Calculated properties

Calculations on Ca impurity in TiC (titanium carbide) (Fm-3m, cubic) (chemical potentials bounded by the elemental phases or spontaneous vacancy formation, competing compounds not considered) with RPBE on r2SCAN geometries (remark: the same calculation in r2SCAN missed its lab check; this route is in doubt) yield an activation energy for Ti-vacancy-mediated diffusion at equilibrium under Ti-rich conditions, referenced to the most stable site of 6.69 eV and an equilibrium activation energy Q for diffusion via Ti vacancies in the C-rich limit, measured from its lowest-energy site of 6.19 eV. With optB86b-vdW on r2SCAN geometries, we obtain for Os impurity in Ti₅Si₃ (pentatitanium trisilicide) (P6₃/mcm, hexagonal) (chemical potentials bounded by the elemental phases or spontaneous vacancy formation, competing compounds not considered) (remark: the same calculation in r2SCAN missed its lab check) an activation energy for Ti-vacancy-mediated diffusion at equilibrium under Ti-rich conditions, referenced to the most stable site of 6.34 eV and an equilibrium activation energy Q for diffusion via Ti vacancies in the Si-rich limit, measured from its lowest-energy site of 4.53 eV. With PBEsol on r2SCAN geometries, we obtain for Pd impurity in TiSi₂ (titanium disilicide) (Cmcm, orthorhombic) (chemical potentials bounded by the elemental phases or spontaneous vacancy formation, competing compounds not considered) (remark: the same calculation in r2SCAN missed its lab check) an activation energy for Ti-vacancy-mediated diffusion at equilibrium under Ti-rich conditions, referenced to the most stable site of 10.83 eV, an equilibrium activation energy Q for diffusion via Si vacancies in the Ti-rich limit, measured from its lowest-energy site of 1.48 eV, an equilibrium activation energy Q for diffusion via Ti vacancies in the Si-rich limit, measured from its lowest-energy site of 5.79 eV and an activation energy for Si-vacancy-mediated diffusion at equilibrium under Si-rich conditions, referenced to the most stable site of 2.49 eV. Calculations on Cr impurity in TiSi (titanium monosilicide) (Pnma, orthorhombic) (chemical potentials bounded by the elemental phases or spontaneous vacancy formation, competing compounds not considered) with r2SCAN (remark: this method missed its lab check) yield an activation energy for Ti-vacancy-mediated diffusion at equilibrium under Ti-rich conditions, referenced to the most stable site of 7.10 eV and an equilibrium activation energy Q for diffusion via Ti vacancies in the Si-rich limit, measured from its lowest-energy site of 4.74 eV.